DFT results

When HfSeS [Cm] is calculated with PET-OMat-S+D3(BJ) (machine-learned potential), the bulk modulus is 40 GPa.

When a slab model of the (001) surface of CuZr2 (thickness of about 11 Å, with substitution of the outermost Zr by Al) is calculated with r2SCAN, the work function φ is 4.05 eV.

When AgC [No. 194] is calculated with r2SCAN, the average volume per atom is 15.3 A^3/atom.

We ran PBE0@PBE on Al3LuO6 [No. 146] and found that its calculated largest energy gap near the Fermi level is 7.757 eV and its calculated HOMO-LUMO energy gap ΔEHL is 7.757 eV.

When the (110) surface of MgGeAs2 [I-42d] (10.6 Å film) is calculated with r2SCAN (remark: doubtful: it includes the strain energy of another functional's geometry), the γ_surf is 0.69 J m-2.

When a sheet of In4Se3S [Cm] (1 layer) is calculated with PBE+D3(BJ), the cleavage energy is 0.30 J m-2.

We ran PBEsol on Al2NbRu3 [No. 65] and found that its calculated band gap is 0.00 eV.

When the (0001) surface of WPb2 [P6222] (5.1 Å film) is calculated with LDA (remark: doubtful: it includes the strain energy of another functional's geometry), the γ_surf is 0.74 J m-2.

When the (100) facet of BaGeMn [No. 129] (9.9 Å thick film) is calculated with rev-vdW-DF2 (remark: doubtful: it includes the strain energy of another functional's geometry), the γ_surf is 0.89 J m-2.

We ran PBE+D3(BJ) on a two-dimensional structure of GaInO2 [No. 160] (2L) (remark: doubtful: the gap is so narrow that the bands may be inverted) and found that its effective mass of electrons is 0.42 m_e.

When a neutral sulfur vacancy (site 3 of 3) in Mo3S3Se5W [No. 156] (cell size N_atoms = 36) is calculated with PBE+D3(BJ), the average displacement of first-nearest-neighbor atoms away from the defect site is 0.009 Å and the largest displacement magnitude among host-lattice atoms is 0.091 Å.

When a two-dimensional structure of beta-ClNZr (2L) is calculated with PET-MAD-S 1.6+D3(BJ) (machine-learned potential), the cleavage energy is 0.27 J m-2.

We ran r2SCAN on the (001) facet of Ruddlesden-Popper Ba2O4Pb [No. 139] (20.1 Å thick film) and found that its E_vac − E_CBM is 2.70 eV.

When a neutral Hf vacancy in rock-salt HfN [Fm-3m] (54-atom cell) is calculated with PBEsol (remark: doubtful), the density of electronic states g(E) within roughly 0.4 eV on either side of the Fermi level is 0.245 states/eV per atom.

We ran r2SCAN on barium-site sodium in Ba2O6TaZr [No. 65] (1 out of 6) and found that its density of electronic states g(E) within roughly 0.4 eV on either side of the Fermi level is 0.159 states/eV per atom.

When S2Se4Sn3 [No. 2] is calculated with PBE+D3(BJ), the formation enthalpy is -0.42 eV/atom.

We ran PET-MAD-S 1.6 (machine-learned potential) on Pd4S6SeTe [No. 1] and found that its formation enthalpy is -0.34 eV/atom.

We ran rev-vdW-DF2 on a neutral antimony vacancy (site 2 of 3) in BiGeSb3Te7 [No. 156] (cell size N_atoms = 36) and found that its average displacement of first-nearest-neighbor atoms away from the defect site is -0.030 Å and its largest displacement magnitude among host-lattice atoms is 0.193 Å.

We ran AM05 on a neutral native rubidium interstitial in AsMg2RbSe [No. 119] (-1% biaxial epitaxial strain on (001) (ordered-phase indexing), 25-atom simulation cell, elemental phases as reference) (remark: doubtful: it includes the strain energy of another functional's geometry) and found that its formation energy E_f is -0.08 eV.

When neutral antisite aluminum on the zirconium sublattice in C14 Al2Zr [No. 194] (cell size N_atoms = 36) is calculated with PBE, the average displacement of first-nearest-neighbor atoms away from the defect site is 0.006 Å and the largest displacement magnitude among host-lattice atoms is 0.132 Å.

We ran PBE+D3(BJ) on molybdenum-site bismuth in 2H-MoSe2 (+3% biaxial strain in the (0001) plane, 1/8 doping) and found that its substitutional energy is 4.58 eV.

When Ge9Si11P [P1] (far pair) is calculated with PBEsol (remark: doubtful), the binding energy Eb of the defect pair (negative for attraction) is -0.093 eV.

We ran PBE on the (100) surface of GePb2 [I-4m2] (4.7 Å film) and found that its mean nearest-neighbor separation is 2.972 Å, its film thickness (nucleus to nucleus) is 3.144 Å and its minimum distance between any two atoms is 2.919 Å.

When In9Al2GaTe3Se9 [P31m] is calculated with PBE+D3(BJ), the density ρ is 5.220 g/cm3, the mean nearest-neighbor separation is 2.655 Å, the cell parameter a is 6.993 Å, the unit-cell parameter c is 16.90 Å, the average bond length from Ga to its 4 closest atoms is 2.676 Å and the average bond length from Al to its 4 closest atoms is 2.655 Å.